Calculations on InGa4As4P in R3m with r2SCAN+rVV10 yield a formation energy per atom of -0.42 eV per atom.
With r²SCAN, we obtain for In1 Ti6 Zn5 in Immm, No. 71 a formation energy per atom of -0.26 eV per atom.
Calculations on HfTi4N4 in C2/m with r²SCAN yield a formation energy per atom of -1.76 eV per atom.
Calculations on Nb2 Ti5 in C2/c, No. 15 with r²SCAN yield a formation energy per atom of 0.08 eV per atom.
With r2SCAN+rVV10, we obtain for Ba6 P3 Sb1 in I-42d, No. 122 a formation energy per atom of -1.24 eV per atom.
With r²SCAN, we obtain for Cd3 Cl8 Na2 in R-3m, No. 166 a formation energy per atom of -1.60 eV per atom.
Calculations on Ba3Sn2O7 in I4/mmm with r²SCAN yield a formation energy per atom of -2.55 eV per atom.
With r²SCAN, we obtain for Er2 Mg1 Si2 in P4/mbm, No. 127 a formation energy per atom of -0.78 eV per atom.
Calculations on Hf1 Na2 O3 in Pnma, No. 62 with r²SCAN yield a formation energy per atom of -2.71 eV per atom.
With r²SCAN, we obtain for Al2 Os1 in I4/mmm, No. 139 a formation energy per atom of -0.63 eV per atom.
With r²SCAN, we obtain for Be1 Cd1 P4 Sn2 in I-4, No. 82 a formation energy per atom of -0.21 eV per atom.
Calculations on In4SbAs3 in P-43m with r2SCAN+rVV10 yield a formation energy per atom of -0.30 eV per atom.